Calculated properties

[ωB97M-V//r²SCAN+rVV10] AlMe2Cl adsorbed on fluorinated α-Al2O3(0001), with 15.3 bridging F per nm², molecular adsorption, coverage 0.73 nm⁻² (remark: not checked against measurements): adsorption energy referenced to ½ [Me2AlCl]2 = 0.24 eV
[PBE0-D3(BJ)] gas-phase reaction ZrI(NMe2)3 → Zr(NMe2)3 + I (remark: not checked against measurements): reaction enthalpy for bond cleavage at 298 K = 384.4 kJ mol⁻¹, ΔS(298 K, 1 bar) for the reaction = 138 J/(mol K)
[HSE06 at r²SCAN's lattice] m-hafnium oxide, Sn_{Hf}–Hᵢ complex, C1-symmetric defect with net charge +1: H-O bond distance at the defect site = 0.974 angstrom, H···O distance from the defect H atom to the nearest acceptor it points toward = 1.978 angstrom
[LAK on r²SCAN geometries] a-InGaZnO₄ (cooling rate 270 K/ps), O atom (neighbours Zn at 1.90 Å (which has 4 O), Zn at 1.95 Å (4 O), In at 2.09 Å (5 O), Zn at 2.09 Å (5 O); 3.29 Å from the defect) at an O vacancy (charge 0; the missing O was bonded to 1 In, 1 Ga and 1 Zn; nearest metals Ga at 1.6 Å, In at 2.4 Å, Zn at 2.5 Å, Zn at 2.8 Å and In at 3.0 Å) (remark: such values missed their lab check; a learned potential made the glass; it may ionize in a larger cell): ¹⁷O quadrupole coupling constant (C_Q) = -2.29 MHz, electric field gradient asymmetry parameter = 0.58
[HSE] alpha-quartz silica [#154], Fᵢ–Hᵢ complex, charge -1, spin 1/2, about C1 symmetry, nucleus: F with 1 Si at 1.70 Å, part of the defect, 2.55 Å from the atom with the most spin (remark: this charge is never the stable one): integrated spin magnetization in the atom's Voronoi volume = 0.009 electrons, integrated p spin density inside the atomic PAW sphere = 0.008 electrons
[HSE06 on r²SCAN geometries] amorphous 2:3:1 indium-gallium-zinc oxide, H atom (neighbours Ga at 1.62 Å (which has 3 O), In at 2.08 Å (5 O); nearest O at 2.61 and 2.65 Å) at an O vacancy holding one H (charge -1; as H on metal; the missing O was bonded to 2 In, 1 Ga and 1 Zn; nearest metals In at 1.5 Å, In at 1.8 Å, In at 2.6 Å, In at 2.8 Å and Ga at 3.4 Å) (remark: such values missed their lab check, which had only other elements; a learned potential made the glass; metals trap two of the electrons, and in HSE06 such forms are almost never as stable as charge +1): C_Q(²H) = 0.080 MHz, electric field gradient asymmetry parameter = 0.10
[HSE] diamond-cubic germanium, Ta_{Ge}, total magnetic moment 1 μB for q = 0 and 2 μB for q = -1: (0/−) charge transition level above the VBM = 0.33 eV, (0/−) charge transition level below the CBM = 0.46 eV
[ωB97M-V/SMD//B3LYP-D4] transition state 2 of the aqueous-phase InCl₂(H₂O)-SbH₂ + HBr reaction (In–Sb scission, cluster model of InSb), 3 further explicit waters, etchant at 1 mol/L, its parts already together, a path on which the metal first binds the new group; at this point: H transfer: WBI(In–Sb_leaving) = 0.81, intrinsic atomic orbital partial charge on the central indium atom = 0.89 e, IAO charge q(Sb) of the leaving atom = 0.48 e
[ωB97X-D3(BJ)] transition state of the gas-phase ligand exchange Rh(cod)Cp + Al(CH3)3 → Rh(CH3)(cod) + Al(CH3)2Cp, singlet path, step 1 of 2; cod: 1,5-cyclooctadiene: d(Al–C) for the bond formed by the reaction = 2.40 angstrom, Mayer bond order of the new Al–C bond made by the reaction = 0.39
[harmonic transition-state theory on optB88-vdW//rev-vdW-DF2] the reaction Ir(C2H5)(CO)3* → Ir(CO)3* + C2H5* on Al/Ir-terminated IrAl(110) (remark: the same calculation in rev-vdW-DF2 missed its lab check on barriers): 200 °C forward rate constant, log10(k/s⁻¹) = 0.1, 300 °C forward rate constant, log10(k/s⁻¹) = 2.2, 400 °C forward rate constant, log10(k/s⁻¹) = 3.7, log10 of the reverse rate coefficient in s⁻¹ per surface site at 300 °C, for unit coverages of the reacting species = 0.5
[r²SCAN+rVV10] one Pd atom on free-standing monolayer 1H-MoSe2 with two neighbouring empty Se columns, where it lands, in a periodic sheet of 77 atoms: highest occupied level relative to vacuum on the atom side = -5.33 eV, E_LUMO vs. vacuum level on the side with the atom = -4.80 eV
[HISS + one-dimensional multiphonon theory with HSE06 coupling] β-gallium oxide [#12], V_{O}–V_{O} complex, O sites: CN = 3 to Ga, d_avg = 1.91 Å, and CN = 3 to Ga, d_avg = 1.87 Å, M = 0 μB (q = +2), 1 μB (q = +1) (remark: one charge is never the lowest (negative U); from an extrapolated curve; near or past the s-wave limit, so it only shows fast capture; such values missed their lab check badly, and real capture can be far faster): σn (direct multiphonon, 300 K, q = +2) = 1.1e-12 cm²